Computed values

DFT (r2SCAN) gives Y3AgIn5 (P-62m) a real permittivity ε′ at 633 nm of 1.9 and an imaginary part of the dielectric function at 633 nm of 21.
DFT (r2SCAN) gives DyAsS (Pnma) a real permittivity ε′ at 633 nm of 0.16 and an imaginary part of the dielectric function at 633 nm of 17.
DFT (r2SCAN) gives K3Au2 (Immm) a real permittivity ε′ at 633 nm of 2.5 and an imaginary part of the dielectric function at 633 nm of 4.9.
DFT (r2SCAN) predicts that Ga$_{8}$Mo$_{2}$W (C2/m) has a real permittivity ε′ at 633 nm of 24 and an imaginary part of the dielectric function at 633 nm of 19.
DFT (r2SCAN) gives Pd$_{2}$Rh$_{4}$Zr$_{2}$B (I4/mmm) a real permittivity ε′ at 633 nm of 9.4 and an imaginary part of the dielectric function at 633 nm of 28.
r²SCAN+rVV10 predicts that La$_{8}$P$_{3}$OTe$_{4}$ (R$\bar{3}$m) has a real permittivity ε′ at 633 nm of 4.8 and an imaginary part of the dielectric function at 633 nm of 2.4.
DFT (r2SCAN) predicts that Mn$_{4}$VSc (R3m) has a real permittivity ε′ at 633 nm of 2.9 and an imaginary part of the dielectric function at 633 nm of 27.
DFT (r2SCAN) gives In$_{9}$Au$_{2}$Ba$_{3}$ (Immm) a real permittivity ε′ at 633 nm of -6.4 and an imaginary part of the dielectric function at 633 nm of 25.
DFT (r2SCAN) gives In$_{3}$Pd$_{2}$RuMg$_{3}$ (P$\bar{6}$2m) a real permittivity ε′ at 633 nm of -7.6 and an imaginary part of the dielectric function at 633 nm of 16.
DFT (r2SCAN) gives ReMgSr$_{2}$O$_{6}$ (C2/m) a real permittivity ε′ at 633 nm of 4.2 and an imaginary part of the dielectric function at 633 nm of 0.04.
DFT (r2SCAN) predicts that PtNi$_{4}$Sc$_{5}$ (P4/mmm) has a real permittivity ε′ at 633 nm of -1.9 and an imaginary part of the dielectric function at 633 nm of 6.8.
DFT (r2SCAN) predicts that Rh$_{3}$Y$_{2}$Si (R$\bar{3}$m) has a real permittivity ε′ at 633 nm of 0.08 and an imaginary part of the dielectric function at 633 nm of 23.
DFT (r2SCAN) predicts that In$_{4}$Rh$_{5}$Sc (P4/mmm) has a real permittivity ε′ at 633 nm of 1.0 and an imaginary part of the dielectric function at 633 nm of 17.
DFT (r2SCAN) gives Ga$_{2}$In$_{2}$Sr$_{3}$ (C2/m) a real permittivity ε′ at 633 nm of -0.80 and an imaginary part of the dielectric function at 633 nm of 18.
DFT (r2SCAN) gives InCuTh (F$\bar{4}$3m) a real permittivity ε′ at 633 nm of 3.9 and an imaginary part of the dielectric function at 633 nm of 19.
DFT (r2SCAN) predicts that Au$_{3}$Cu$_{8}$ (C2/m) has a real permittivity ε′ at 633 nm of -9.9 and an imaginary part of the dielectric function at 633 nm of 9.3.
DFT (r2SCAN) predicts that W2PdPt8 (C2/m) has a real permittivity ε′ at 633 nm of -11 and an imaginary part of the dielectric function at 633 nm of 32.
DFT (r2SCAN) predicts that Ag$_{2}$RhSr$_{2}$ (C2/m) has a real permittivity ε′ at 633 nm of -1.1 and an imaginary part of the dielectric function at 633 nm of 13.
r²SCAN+rVV10 predicts that Y2MgTe3 (R-3c) has a real permittivity ε′ at 633 nm of 0.70 and an imaginary part of the dielectric function at 633 nm of 4.1.
DFT (r2SCAN) predicts that Pt$_{3}$FeSc$_{4}$ (P4/mmm) has a real permittivity ε′ at 633 nm of -6.7 and an imaginary part of the dielectric function at 633 nm of 12.
DFT (r2SCAN) gives PtPdNiMn (Pmmm) a real permittivity ε′ at 633 nm of 2.6 and an imaginary part of the dielectric function at 633 nm of 22.
DFT (r2SCAN) predicts that In$_{4}$Pd$_{4}$Mg$_{3}$ (Immm) has a real permittivity ε′ at 633 nm of -16 and an imaginary part of the dielectric function at 633 nm of 16.
DFT (r2SCAN) gives CuPd$_{2}$MgH (P4/mmm) a real permittivity ε′ at 633 nm of -5.1 and an imaginary part of the dielectric function at 633 nm of 22.
DFT (r2SCAN) predicts that Ga$_{2}$ZnRh$_{4}$Ni (P4/mmm) has a real permittivity ε′ at 633 nm of -1.8 and an imaginary part of the dielectric function at 633 nm of 25.
DFT (r2SCAN) gives Al$_{2}$NbTi$_{3}$C$_{2}$ (P3m1) a real permittivity ε′ at 633 nm of 5.1 and an imaginary part of the dielectric function at 633 nm of 15.
DFT (r2SCAN) gives NdPdCd$_{2}$ (Cmcm) a real permittivity ε′ at 633 nm of 2.7 and an imaginary part of the dielectric function at 633 nm of 24.
DFT (r2SCAN) predicts that SnPt$_{4}$ (I4/m) has a real permittivity ε′ at 633 nm of -6.8 and an imaginary part of the dielectric function at 633 nm of 22.
DFT (r2SCAN) gives Ir$_{4}$CaP$_{3}$ (P4/mmm) a real permittivity ε′ at 633 nm of 7.2 and an imaginary part of the dielectric function at 633 nm of 21.
DFT (r2SCAN) gives RhNiBaAs$_{2}$ (I$\bar{4}$m2) a real permittivity ε′ at 633 nm of 0.74 and an imaginary part of the dielectric function at 633 nm of 8.5.
DFT (r2SCAN) predicts that Ga$_{4}$AgPt$_{3}$Y$_{2}$ (P$\bar{4}$m2) has a real permittivity ε′ at 633 nm of -8.9 and an imaginary part of the dielectric function at 633 nm of 12.
DFT (r2SCAN) predicts that Y6Ge2Se3S (C2/m) has a real permittivity ε′ at 633 nm of 4.6 and an imaginary part of the dielectric function at 633 nm of 8.3.
DFT (r2SCAN) gives SnCuSm (P6$_{3}$/mmc) a real permittivity ε′ at 633 nm of -3.5 and an imaginary part of the dielectric function at 633 nm of 12.